Calculations on TiZn2Al (P4/mmm) with DFT-r2SCAN yield an average imaginary part of the interband relative permittivity (800–2500 nm) of 21.